Simulation summary

DFT (r2SCAN) predicts that a Zn atom (bonded to 4 O; to 5 O without the defect; 2.38 Å from the defect) at an O vacancy (charge +2; the missing O was bonded to 2 In, 1 Ga and 1 Zn; nearest metals Ga at 2.2 Å, Zn at 2.4 Å, In at 2.4 Å, In at 3.0 Å and Zn at 3.4 Å) in amorphous InGaZnO4 (a-InGaZnO4) (remark: not checked against measurements; a learned potential made the glass; without the cell's charged background, about 0.2 eV higher per unit of positive charge; with the core hole its sign may differ) has a ΔE_B(Zn 1s, initial state) with respect to the pristine-film Zn average of -0.05 eV and a Zn 1s binding energy shift in the initial-state approximation, relative to the same atom without the defect of 0.43 eV.

DFT (r2SCAN) predicts that a Zn atom (bonded to 4 O; 3.62 Å from the defect) at an O vacancy holding two H (charge 0; as two H on metals; the missing O was bonded to 3 In and 1 Zn; nearest metals In at 2.1 Å, Zn at 2.1 Å, In at 2.2 Å, In at 2.6 Å and Zn at 2.9 Å) in indium zinc oxide (amorphous, 1 In per 3 Zn) (remark: not checked against measurements; a learned potential made the glass; with the core hole its sign may differ) has a ΔE_B(Zn 1s, initial state) with respect to the pristine-film Zn average of 0.13 eV and a Zn 1s binding energy shift in the initial-state approximation, relative to the same atom without the defect of -0.08 eV.

DFT (r2SCAN) gives a Zn atom (bonded to 4 O; 3.48 Å from the defect) at an O vacancy holding one H (charge +1; as H on metal; the missing O was bonded to 1 In, 1 Ga and 2 Zn; nearest metals Ga at 1.8 Å, Zn at 2.0 Å, In at 2.1 Å, Zn at 2.7 Å and Zn at 3.0 Å) in amorphous oxide with a metal composition of In:Ga:Zn = 5:1:6 (remark: not checked against measurements; a learned potential made the glass; without the cell's charged background, about 0.2 eV higher per unit of positive charge; with the core hole its sign may differ) a ΔE_B(Zn 1s, initial state) with respect to the pristine-film Zn average of -0.03 eV and a Zn 1s binding energy shift in the initial-state approximation, relative to the same atom without the defect of 0.09 eV.